Calculated properties

hydroxylated α-cristobalite SiO<sub>2</sub>(101) (single silanols, 4.9 OH/nm²), band of the wag of CH2 bonded to C and Zn (mixed with the rock of CH3 bonded to C; one mode per cell) at the reacting site after the step Hf-O-H* + ZnEt2 → Hf-O-ZnEt* + C2H6 (earlier: HfCl4 binds at O-H and loses Cl as HCl, then H2O replaces the grafted group's Cl with OH, releasing HCl (three times)), cell area 1.6 nm²; r²SCAN+rVV10 (remark: not checked against measurements; the product may have lower forms); infrared intensity per cell for polarization perpendicular to the surface: 0.5 km/mol
otherwise H-terminated Si(110), band of the rock of CH3 bonded to Ga (the 2nd highest in wavenumber of 3 such; 2 modes per cell) at the reacting site after the step Ga(CH3)3(g) → Ga(CH3)2* + CH3* (at two bonded surface atoms (bare Si and bare Si)), cell area 1.3 nm²; rev-vdW-DF2 (remark: not checked against measurements; the product may have lower forms); infrared intensity per cell for polarization perpendicular to the surface: 1.5 km/mol
aminated monoclinic HfO<sub>2</sub>(001) with 3.8 bridging NH<sub>2</sub> and 3.8 bridging OH per square nanometre, band of the rock of NH2 bonded to two Hf (3 modes per cell) at the reacting site before the step N-H* + HfCl4 → N-HfCl3* + HCl, cell area 1.1 nm²; r²SCAN+rVV10 (remark: not checked against measurements); infrared intensity per cell for polarization perpendicular to the surface: 2.2 km/mol